Computed values

1. atomic Cl adsorbed on diamond(100)-(2×1), with one H on each dimer atom, coverage 0.99 per nm²: r²SCAN+rVV10 (remark: the gap nearly closes, so it's sensitive to the cell and method) deformation energy of the surface 0.05 eV, interaction energy of the deformed adsorbate and surface -0.99 eV, nonlocal dispersion term of the adsorption energy -0.11 eV, zero-point energy change on adsorption 0.01 eV, highest harmonic wavenumber of the adsorbate 121 cm-1
2. a-In–Ga–Zn–O with cation ratio In:Ga:Zn = 5:1:6, O atom (bonded to 3 In at 2.05 to 2.14 Å), no defects, quench #2: DFT-r2SCAN (remark: such values missed their lab check; a learned potential made the glass) quadrupole coupling C_Q of ¹⁷O 3.41 MHz, field-gradient asymmetry η 0.54
3. antipolar orthorhombic ZrO$_2$ (Pbca) with 12.5 cat.% La, 6.25 cat.% Ge and charge-compensating oxygen vacancies (3.12% of O sites), fully relaxed Zr$_{26}$La$_4$Ge$_2$O$_{62}$ supercell, one special quasi-random structure: HSE06 on r²SCAN+rVV10 geometries (remark: not checked against measurements; the antipolar phase is strongly distorted) calculated band gap (counting any defect levels) 5.07 eV
4. nickel (111) surface with adsorbed SiH, A = 0.85 nm²: rev-vdW-DF2 (remark: at best metastable in rev-vdW-DF2) work function (15.3 per nm²) 4.46 eV, mean Bader charge per adsorbate (15.3 per nm²) 0.25 e
5. Ru_Ta in a-Ru$_{37}$Ta$_{37}$N$_{26}$, sample mean, one value per site: PBEsol on r²SCAN geometries (remark: not checked against measurements; a learned potential made the glass; only 2 sites gave a value) substitution energy (against bulk Ru and bulk Ta) 2.18 eV
6. gas-phase reaction CH3CH2SH + SiH(OSiH3)3 → H2 + Si(OSiH3)3(SCH2CH3), second reactant: a molecular model of a hydride; surface modeled: silica: ωB97X-D3(BJ) reaction entropy at 298 K and 1 bar -60.2 J/(mol K), zero-point contribution to the reaction enthalpy -13.5 kJ/mol
7. wurtzite ZnO doped with Ti (4.17% of cation sites), charge-compensated by cation vacancies (4.17% of cation sites), fully relaxed, single Zn$_{44}$Ti$_2$O$_{48}$ SQS, single domain: r²SCAN+rVV10 (remark: not checked against measurements) elastic constant C11 181 GPa, elastic constant C12 111 GPa, elastic constant C13 98 GPa, elastic constant C33 181 GPa, elastic constant C44 34 GPa
8. H-capped Si$_{0.5}$Ge$_{0.5}$(100)-(2×1) (one H per dimer atom) after uptake of 3.3 HF per nm², reaction HF(g) → HF(surface, split or whole), cell area 1.23 nm²: HSE06//r²SCAN+rVV10 (remark: r2SCAN+rVV10 missed its lab check on metals; a rebuilt layer, which a real surface needn't reach; one random arrangement of the alloy) mean reaction energy (from zero up to this coverage) -1.06 eV, mean reaction energy (from 2.4 per nm² up to this coverage) -0.66 eV
9. 4H-SiC [P63mc], vacancy of C next to interstitial H, 4H polytype, charge -1, on the C site with 4 Si at 1.89 Å, atom: Si with 1 H at 1.64 Å and 3 C at 1.90 to 1.92 Å, 1.6 Å from the defect: PBEsol ΔSCF on r²SCAN geometries (remark: such values missed their lab check; the frozen core may make Si's shifts 10 to 20% too large) core-level Si 2p binding-energy shift (relative to the same site in the perfect crystal) -1.33 eV, core-level Si 2p binding-energy shift (relative to the mean over Si's sites in the perfect crystal) -1.31 eV
10. a-In–Ga–Zn–O with cation ratio In:Ga:Zn = 10:1:1, O atom (neighbours Ga at 1.92 Å (which has 5 O), In at 2.12 Å (5 O), In at 2.22 Å (5 O), In at 2.43 Å (6 O)), pristine, quenched model 2, 1 eV broadening, energies calibrated against the measured ZnO peak: r²SCAN with a full core hole (remark: not checked against measurements; a learned potential made the glass) peak cross-section of the O K-edge absorption (1st of 2 peaks) 0.96 Mb, peak cross-section of the O K-edge absorption (2nd of 2 peaks) 0.79 Mb
11. germanium (Ge), H substitutional (H$_{\mathrm{Ge}}$): DFT-r2SCAN (remark: this charge state isn't settled) Bader charge of the H atom (defect charge -1) -0.28 e, Bader charge of the H atom (defect charge -2) -0.28 e, Bader charge of the H atom (defect charge -3) -0.32 e
12. a-In-Ga-Zn-O (In:Ga:Zn = 1:4:1) containing an H_i defect, H bound to Ga/Zn at 1.66/1.84 Å, q = -1, no O closer to H than the one at 2.49 Å: DFT-r2SCAN (remark: a learned potential made the glass; this method's wavenumbers just missed their lab check) highest harmonic wavenumber of H 1536 cm-1, Bader charge of H -0.46 e